formula & space group & case & functional & remark & result & experiment \\
\hline
W4S3Se5 & P3m1 & - & DFT-LDA & - & average electron effective mass 0.40 m₀ & - \\
NbTiV2Si4 & Pmmm & - & GGA-PBEsol & - & mean atomic volume 13.7 Å^3/atom & - \\
ZrSSe & P6$_{3}$mc & - & PBE+D3(BJ) & - & density 4.878 g cm⁻³; mean NN distance 2.614 Å; cell parameter a 3.604 Å; avg. NN distance at the Zr site (6 neighbors) 2.640 Å & - \\
fcc nickel & - & - & GGA-PBE & - & bulk modulus 195 GPa & bulk modulus = 186 GPa (isothermal) \\
Sn5C3 & Pmm2 & - & GGA-PBEsol & - & electronic density of states near the Fermi level (within about 0.2 eV) 0.161 states/eV per atom & - \\
Hf$_{3}$S$_{5}$Se & P3m1 & - & GGA-PBE & doubtful: it includes the strain energy of another functional's geometry & E$_{form}$ -1.59 eV atom⁻¹ & - \\
AlB$_{7}$P$_{8}$ & Fmm2 & - & HSE06@PBE & - & calculated minimum direct band gap 1.255 eV & - \\
TiTa$_{2}$Mo$_{2}$Se$_{10}$ & P3m1 & - & rev-vdW-DF2 & - & density 7.324 g cm⁻³; mean NN distance 2.575 Å; cell parameter a 3.417 Å; cell parameter along the c axis 31.20 Å; avg. NN distance at the Mo site (6 neighbors) 2.571 Å & - \\
Mo$_{2}$SbS$_{2}$ & P2$_{1}$/m & uniaxial [001] strain of -1% & GGA-PBE & - & maximum distance from Mo to its first-shell neighbors 2.894 Å; average Poisson strain 0.245 % & - \\
MgMnOS & Cm & fixed MnFeOS cell & GGA-PBE & - & magnetic moment 0.00 μB/atom & - \\
ordered Hf$_{1.5}$Ti$_{0.5}$AlC & P$\bar{6}$m2 & - & r²SCAN & - & electronic density of states near the Fermi level (within about 0.4 eV) 0.310 states/eV per atom; energy relative to the ordered P3m1 structure 0.036 meV/atom & - \\
AgZr$_{2}$C & P6$_{3}$/mmc & +1% isotropic strain within the (0001) plane & PET-OMat-S (machine-learned potential) & - & mean atomic volume 17.6 Å^3/atom & - \\